InP(110) (clean surface), surface In atom (bonded to 3 P, and to F of the adsorbate; 0.4 Å below the adsorbate-free surface's top heavy atom; one of 2 alike) beside reacted SF6 (split into F3S (with no bond to the surface), 2 × F (on In) and F (on P)), surface concentration Γ = 0.68 nm⁻² / r²SCAN on r²SCAN+rVV10 geometries (remark: other products may be lower) / ground-state Bader charge of In: 1.10 e / Bader atomic charge q(In) in the core-hole final state, hole charge counted: 1.29 e